First-principles data

We ran HSE06@PBE on Li2TaNbO6 (space group C2, monoclinic) and found that its computed Eg is 5.8 eV.

We ran PBE0@PBE on a sheet of Bi2Te2Se (+0.8% biaxial strain in its plane) and found that its computed lowest direct band-gap energy E_dir is 2.224 eV.